First-principles data

PBE+D3(BJ) gives triclinic ordered Se₁.₅S₅.₅As (P-1) (+0.8% strain applied along the [001] axis) a longest As bond length in the first coordination shell of 2.260 angstrom and an average lateral strain of -0.112 %.
PBEsol+D3(BJ) predicts that monoclinic CdIn₂Se₂Te₂ (C2) (+1.5% strain applied along the [100] axis) has a computed lowest direct band-gap energy E_dir of 0.710 eV.